Simulation summary

crystal & case & theory & remark & result \\
\hline
a-SiO₂ with an OH site density of 4.1 sites/nm² & reaction O-[C10H23Si]* + Hf(NMe2)4 → O-Hf(NMe2)3* + [C10H23Si]NMe2 (Hf(NMe2)4 = tetrakis(dimethylamido)hafnium) at a full inhibitor layer of (dimethylamino)dimethyl(octyl)silane (bound by SiMe2(nOct)(NMe2) + H* → SiC10H23* + C2H7N; 2.8 per nm²), less one molecule per cell,, 1.45 nm² periodic slab model & rev-vdW-DF2//r2SCAN+rVV10 & not checked against measurements; one patch of a glass that a learned potential made; other bonds change too; the reference layer relaxed to a lower form; the slab has a lower form & energy change of reaction from isolated reactants to adsorbed products -0.09 eV \\
bare Ru(0001) & dimethylbis(methylcyclopentadienyl)hafnium adsorbed on a full inhibitor layer of butanethiol (bound by BuSH → C4H9S* + ½ H2; 5.7 per nm²), 1.57 nm² cell & optB88-vdW//r2SCAN+rVV10 & not checked against measurements & adsorption energy of the intact molecule, negative when bound -0.80 eV \\
Cu(100) carrying one Cl per two surface atoms in fourfold hollows, c(2×2) ordered & reaction RuO4 → RuO3(Cl)* + O* (insertion of its Ru=O into the surface's bond to Cl, with what it took from the surface in brackets, in which further bonds part too), supercell area 1.01 nm², p_gas = 10 Pa & transition-state theory on rev-vdW-DF2//r2SCAN+rVV10 & this method missed its lab check on sticking probabilities; a higher saddle may lie on the way; other bonds change too; the saddle may be that of another motion & log kb (base 10, backward reaction, s⁻¹) at 250 °C 1.7 \\
bare W(110) & reaction HfCp(OMe)3 → Hf(C5H5)(OMe)2* + OMe* (HfCp(OMe)3 = (cyclopentadienyl)trimethoxohafnium) at a full inhibitor layer of butanethiol (bound by BuSH → C4H9S* + ½ H2; 6.1 per nm²), less one molecule per cell,, 1.48 nm² cell & r2SCAN+rVV10 & not checked against measurements; from a constrained structure, not a true saddle; the inhibitors move aside, over an unknown barrier; the reference layer relaxed to a lower form & transition-state energy referenced to the reactants at infinite separation 3.01 eV; activation barrier from the adsorbed state 3.74 eV; transition-state destabilization by the inhibitor (positive if raised), inhibited minus uninhibited surface at their respective best sites 6.32 eV \\
amorphous HfO₂ at 6.7 OH per nm² with surface O-WF₅* formed via O-H* + WF₆ → O-WF₅* + HF & reaction WF5* + H2 → WHF4* + HF, supercell area 1.19 nm², p_gas = 10 Pa & transition-state theory on rev-vdW-DF2//r2SCAN+rVV10 & not checked against measurements; one patch of a glass that a learned potential made; the precursor's own reaction is doubtful & Arrhenius activation energy of the reaction from the adsorbed state at 250 °C 1.61 eV; log10 of the first-order rate constant for reaction of the adsorbed species, in s⁻¹, at 250 °C -5.0; log kb (base 10, backward reaction, s⁻¹) at 250 °C 3.6; Arrhenius desorption energy E_des of the gaseous product, T = 250 °C 0.28 eV; common logarithm of k_des in s⁻¹ for the volatile product at 250 °C 12.8; log10 of the reactive sticking probability at 250 °C -18.5 \\
bare TiN(100) & reaction Ru(EtCp)2 → C14H17Ru* + H* (by C-H scission, on the surface's metal atoms; Ru(EtCp)2 = bis(ethylcyclopentadienyl)ruthenium) at a full inhibitor layer of phenylphosphonic acid (bound by PhPO3H2 → PC6H6O3* + ½ H2; 4.5 per nm²), 1.78 nm² cell, gas at 10 Pa & transition-state theory on optB88-vdW//r2SCAN+rVV10 & not checked against measurements; from a constrained structure, not a true saddle; its electronic state is in doubt; with estimated vibrations & Arrhenius activation energy of the reaction from the adsorbed state at 250 °C 3.59 eV; log10 of the first-order rate constant for reaction of the adsorbed species, in s⁻¹, at 250 °C -21.1 \\
β-Si₃N₄(0001) with Cl and NH coverages of 6.0 and 6.0 nm⁻² & reaction HfCl4 → HfCl4 (which only trades Cl with the surface, and is left with no bond to it), supercell area 1.50 nm², p_gas = 10 Pa & transition-state theory on ωB97M-V//r2SCAN+rVV10 & r2SCAN+rVV10 missed its lab check on sticking probabilities & Arrhenius activation energy of the reaction from the adsorbed state at 250 °C 1.68 eV; log10 of the first-order rate constant for reaction of the adsorbed species, in s⁻¹, at 250 °C -4.4; log10 of the gross forward rate per site in s⁻¹ at 250 °C, not corrected for the reverse reaction -13.8 \\
clean TiSi₂(001) with the C54 structure & reaction Hf(NMe2)4 → C8H23HfN4* + H* (by C-H scission; Hf(NMe2)4 = tetrakis(dimethylamido)hafnium) at a full inhibitor layer of pyridine (bound by pyridine → C5H4N* + H*; 3.8 per nm²), less one molecule per cell,, supercell area 1.57 nm², p_gas = 10 Pa & transition-state theory on rev-vdW-DF2//r2SCAN+rVV10 & not checked against measurements; from a constrained structure, not a true saddle; its electronic state is in doubt; the slab has a lower form; with estimated vibrations & log10 of the first-order rate constant for reaction of the adsorbed species, in s⁻¹, at 250 °C -8.0; log kb (base 10, backward reaction, s⁻¹) at 250 °C 4.2; log10 of the reactive sticking probability at 250 °C -20.2 \\
bare NiSi(010), in the setting Pnma, whose b is the shortest axis & reaction Ru(EtCp)2 → C14H17Ru* + H* (by C-H scission; Ru(EtCp)2 = bis(ethylcyclopentadienyl)ruthenium) at a full inhibitor layer of butanethiol (bound by BuSH → C4H9S* + H*; 4.4 per nm²), 1.13 nm² cell & optB88-vdW//r2SCAN+rVV10 & not checked against measurements; a surface atom is drawn up, over an unknown barrier; from a constrained structure, not a true saddle; the slab has a lower form & transition-state energy referenced to the reactants at infinite separation 2.99 eV; activation barrier from the adsorbed state 4.05 eV; transition-state destabilization by the inhibitor (positive if raised), inhibited minus uninhibited surface at their respective best sites 3.96 eV \\
Si(110) slab with one H adsorbed on each Si atom of the top layer & methoxo(methyl)bis(methylcyclopentadienyl)hafnium adsorbed, 1.25 nm² periodic slab model & r2SCAN+rVV10 & - & difference in cell dipole moment, after minus before adsorption (positive if its positive end points outward) -0.21 e Å; zero-point vibrational energy correction to E_ads 0.00 eV; harmonic adsorption entropy at 250 °C and 1 bar -197 J/(mol K) \\
OH-terminated hexagonal La₂O₃(0001) at a coverage of 10.0 OH nm⁻² & HfCl4 adsorbed on a full inhibitor layer of aniline (bound by aniline + OH* → C6H6N* + H2O; 3.3 per nm²), less one molecule per cell,, 1.20 nm² periodic slab model & transition-state theory on ωB97M-V//r2SCAN+rVV10 & not checked against measurements; the slab has a lower form; the surface has many forms, and lower ones may exist; with estimated vibrations & activation energy for molecular desorption from the Arrhenius equation at 250 °C 1.88 eV; decadic logarithm of the molecular desorption rate constant in s⁻¹ at 150 °C -3.2; decadic logarithm of the molecular desorption rate constant in s⁻¹ at 250 °C 1.1; decadic logarithm of the molecular desorption rate constant in s⁻¹ at 350 °C 4.0 \\